| Formula | Space group | System | Functional | Remark | Result | experiment |
|---|---|---|---|---|---|---|
| Ga4AlP4N | Cm | - | DFT (PBEsol) | - | conduction-band effective mass 0.12 m₀ | - |
| ordered NaTa0.5Nb0.5O3 | R-3 | - | PBE0@PBE | - | calculated Eg 4.80 eV | - |
| hcp Cu | - | (0001) facet, 4.1 Å film | DFT (PBE) | - | WF 4.41 eV | Cu (Fm-3m): work function 4.65 eV (clean metal electrode) |
| ScCd3 | P6_3/mmc | neutral Cd_Sc, 24-atom cell, Cd-rich | DFT (PBEsol) | - | E_form 0.39 eV | - |
| tetragonal ZrOS | - | (100) facet, 9.0 Å film | DFT-LDA | doubtful: it includes the strain energy of another functional's geometry | surface formation energy 1.35 J/m² | - |
| ordered Li2TiSi0.5Ge0.5O5 | P-4m2 | - | HSE06 hybrid DFT | - | calculated Eg 5.35 eV | - |
| BaSr2ZrTi2O9 | P-3m1 | - | DFT (PBEsol) | doubtful | hole effective mass (harmonic mean over directions) 1.167 m₀ | - |
| Al5GaN6 | P31m | (10-10) facet, 9.4 Å film | DFT (PBEsol) | - | CBM depth below vacuum 3.07 eV | - |
| NbCoPb | F-43m | - | DFT (PBEsol) | without LO-TO splitting | highest optical phonon frequency at Γ 243 cm-1 | - |
| Cd2NF | R-3m | (11-20) facet, 5.2 Å film | DFT (PBEsol) | - | surface formation energy 1.06 J/m² | - |
| NaCl-type LaTe | - | (110) facet, 6.8 Å film | DFT (PBEsol) | - | calculated Eg 0.00 eV | bulk LaTe (NaCl type, Fm-3m): band gap 0 eV (a metal, no gap) |
| Pb3S2Se | Immm | (010) facet, 12.0 Å film | DFT (PBEsol) | - | E_vac − E_VBM 4.45 eV | - |